Simulation summary

Compound	Space group	System	Functional	Remark	Result	experiment
monoclinic Pd₄Sc₅Si₆	C2/m, No. 12	Mg atom occupying a Sc lattice site (12-fold site), 1 in every 10 substituted	hybrid DFT (HSE06)	-	average DOS within approximately ±0.4 eV of the Fermi level 0.239 states/eV per atom	-
rhombohedral Ca₄N₈TaZr₃	R3̄m, No. 166	-	DFT (r2SCAN)	-	average DOS within approximately ±0.4 eV of the Fermi level 0.131 states/eV per atom	-
PdAu4Ag4	I4/mmm	Pt substituting for Ag, 1 in 12	DFT-LDA	-	average DOS within approximately ±0.4 eV of the Fermi level 0.314 states/eV per atom	-
tetragonal Al₅CoY	P4/mmm, No. 123	Ge atom occupying an Al lattice site (12-fold site), 1 in every 20 substituted	DFT (PBEsol)	doubtful: the k-mesh, or the interpolation on it, may be too coarse	average DOS within approximately ±0.4 eV of the Fermi level 0.340 states/eV per atom	-
monoclinic Pt₄SSe₄Te₃	Pm, No. 6	-	BEEF-vdW	-	average DOS within approximately ±0.4 eV of the Fermi level 0.313 states/eV per atom	-
monoclinic NbPtS₃Se	Pm, No. 6	neutral Pt-site vacancy, cell size N_atoms = 24	DFT-LDA	-	average DOS within approximately ±0.4 eV of the Fermi level 0.176 states/eV per atom	-
trigonal CGeHf₃N	P3̄m1, No. 164	O atom occupying a N lattice site, with 12.5% oxygen	hybrid DFT (HSE06)	-	average DOS within approximately ±0.4 eV of the Fermi level 0.261 states/eV per atom	-
tetragonal AuZnZr₂	I4/mmm, No. 139	-	optB88-vdW	-	average DOS within approximately ±0.4 eV of the Fermi level 0.959 states/eV per atom	-
monoclinic CaGePd	P2₁/c, No. 14	-	r2SCAN+rVV10	-	average DOS within approximately ±0.4 eV of the Fermi level 0.375 states/eV per atom	-
Nb2PtNi	P4/mmm	Zn substituting for Ni, 1 in 8	optPBE-vdW	-	average DOS within approximately ±0.4 eV of the Fermi level 0.732 states/eV per atom	-
Co2FeSi	Fm-3m	Ge substituting for Fe, 1 in 8	hybrid DFT (HSE06)	-	average DOS within approximately ±0.4 eV of the Fermi level 0.114 states/eV per atom; spin polarization near the Fermi level 99.64 %; total spin moment m_s of the cell 44 μB; highest spin moment of any atom 3.319 μB	-
tetragonal Al₄Co₃Pt	P4/mmm, No. 123	Zn atom occupying an Al lattice site, 1 in every 16 substituted	r2SCAN+SOC	-	average DOS within approximately ±0.4 eV of the Fermi level 0.456 states/eV per atom	-
Ga5N4P	R3m	neutral Ga vacancy (site 2 of 5), 30-atom cell	DFT (r2SCAN)	-	average DOS within approximately ±0.4 eV of the Fermi level 0.264 states/eV per atom	-
UPTe	I4/mmm	-	PBEsol+SOC	doubtful	average DOS within approximately ±0.4 eV of the Fermi level 1.683 states/eV per atom; highest spin moment of any atom 0.969 μB; largest absolute orbital contribution to an atom's magnetic moment 1.474 μB	ordered moment = 1.4 μB (UGeTe type, for U)
hexagonal AsCNbTi	P6₃mc, No. 186	-	rVV10	-	average DOS within approximately ±0.4 eV of the Fermi level 0.319 states/eV per atom	-
trigonal Al₃Pt₂	P3̄m1, No. 164	In atom occupying a Pt lattice site, with 8.33% indium	vdW-DF-C09	-	average DOS within approximately ±0.4 eV of the Fermi level 0.188 states/eV per atom	-